Calculated properties

formula; space group; system; theory; work function [eV]
Ga2Ni3As; Pnma; (001) surface plane, without spin polarization; PBEsol; 4.67
Nb5TiC4; C2/m; (100) surface plane; r2SCAN; 4.21
SnRhLi; P63/mmc; (10-10) surface plane; r2SCAN; 2.95
CoNiCa2N2; P42/mnm; (101) surface plane; PBEsol; 2.97
Co4CaN4; I4/m; (100) surface plane; r2SCAN; 5.03
A15 Nb3Si; Pm-3n; (221) surface plane; r2SCAN; 3.79
Mn2Co4SiAs; I41/amd; (102) surface; r2SCAN; 4.55
Mo2O3 (molybdenum sesquioxide); P4/mbm; (100) surface plane; r2SCAN; 5.66
Ni4VTi5; P4/m; (110) surface plane; r2SCAN; 3.69
MnCo2As; I-4m2; (112) surface; r2SCAN; 4.27
MoSi; P213; (100) surface plane; r2SCAN; 4.15
AuTh5SiAs3; Imm2; (010) surface plane; r2SCAN+rVV10; 3.43
Fe3Se4 (triiron tetraselenide); C2/m; (101) surface plane; r2SCAN; 5.10
VCo3Pd2; C2/m; (31-2) surface; r2SCAN; 4.68
Al2RhFe; P4/mmm; (102) surface plane; r2SCAN; 4.70
V3Nb2Ge; R-3m; (11-23) surface plane; PBEsol; 3.99